Calculated properties

pristine Ag(111), ordered monolayer of the phosphonic acid C18H39O3P (R-PO(OH)2 → RPO3* + H2, R = octadecyl), 4.63 molecules/nm², 1 per cell; optB88-vdW on rev-vdW-DF2 geometries (remark: not checked against measurements; noisy by about 0.05 eV); work function Φ of the uncoated substrate 4.78 eV
bare Cu(100), ordered monolayer of the carboxylic acid C12H22O2 (R-COOH → RCOO* + ½ H2, R = undec-10-enyl), 5.26 molecules per nm², 2 per cell; optB88-vdW on rev-vdW-DF2 geometries (remark: not checked against measurements; noisy by about 0.05 eV); work function Φ of the uncoated substrate 4.83 eV